## asymmetric-dimer Si₀.₅Ge₀.₅(100)-p(2×2) dosed from the pristine state to 6.5 adsorbed H per nm², reaction 1/2 H2(g) → H(surface), 1.23 nm² cell
HSE06//r2SCAN+rVV10 results
remark: r2SCAN+rVV10 missed its lab check on metals; one random arrangement of the alloy
average reaction energy from zero to this coverage: -0.85 eV
mean energy of reaction for raising the coverage from 4.9 per nm² to this value: -0.90 eV

## ordered Hf₀.₅Zr₀.₅O₂ (space group Pc), vacancy-La pair (v_O–La_Hf), polar orthorhombic phase, Hf and Zr in alternate (001) planes, charge +2, spin 1/2, on the O site with 2 Hf and 1 Zr at a mean 2.11 Å, about C1 symmetry, nucleus: Hf with 7 O at 2.01 to 2.24 Å, 2.2 Å from the atom with the most spin
DD-PBE0 on HSE06 geometries results
remark: the defect's images may have set the spin's place
Voronoi spin population of the atom: -0.016 electrons

## perovskite-type BaZrO₃ in which tin replaces 4 of the zirconium atoms in 8 formula units, one quasi-random cell, stress-free, space group P2/m, pseudocubic axes a ≤ b ≤ c
DFT-LDA results
remark: not checked against measurements; its symmetry isn't settled
unit-cell dimension a: 4.114 Å
unit-cell edge length b: 4.114 Å
unit-cell edge length c: 4.121 Å
V per formula unit: 69.76 Å³
average cation–anion–cation bond angle between linked octahedra: 176.0 degrees

## reaction IrCp(CO)2* → Ir(CO)2* + (Cp)* on Ir(211) precovered with 7.7 O per nm², 1.82 nm² cell
rev-vdW-DF2 results
remark: this method missed its lab check on clean surfaces' barriers; the barrier may be too high, as the path starts above the reactants' lowest state; no saddle was found on the path
maximum energy along the proposed reaction path, relative to the gas-phase reactant: -1.81 eV

## short-circuited Ru(0001)/Pca2_1-HfO₂(111)/Ru(0001) heterostructure, 6 cation planes thick, hcp Ru strained to fit the film, abrupt single-domain model, polarization counted from cubic fluorite, with 1/2 H added for each outermost cation at its top interface
TASK on r2SCAN+rVV10 geometries results
remark: not checked against measurements; such voltages were far off in lab checks, mostly with the wrong sign
V_built-in (top-electrode minus bottom-electrode electron barrier, zero electric displacement): 0.05 V

## cubic N1 Zr1 (space group Fm3̄m), P bound to the Zr vacancy, P next to 1 N
r2SCAN meta-GGA results
minimum P-N distance: 1.72 Å
off-centre distance of phosphorus from the closest ideal zirconium site (vacated): 0.96 Å

## polar orthorhombic ZrO₂ (space group 29) with cation-site Ga at 6.25% and compensating O vacancies on 1.56% of the O sublattice, (111) film at +1% biaxial strain, one quasi-random Zr30Ga2O63 cell, uniform polarization reversal with the polar and spacer layers swapping roles
r2SCAN+rVV10 results
remark: not checked against measurements
polarization reversal barrier: 29.1 meV per formula unit
relative energy of the reversed state (initial state = 0, dopants not redistributed): 24.1 meV per formula unit
c-axis spontaneous polarization, half the polarization change on switching: 40.8 μC/cm2
spontaneous polarization Ps perpendicular to the film plane: 23.5 μC/cm2

## cubic Hf1 N1 (space group Fm3̄m), free-standing wire, 0.61 nm across and running along [111],, 20 atoms per repeat, as Hf10N10, in a competing spin state with moments of up to 0.18 μB that sum to 1.45 μB
PBEsol on rescaled r2SCAN geometries results
remark: partly reconstructed from the ideal cut
energy per 20-atom cell relative to the spin state with moments of up to 0.17 μB summing to 0.8 μB: 0.017 eV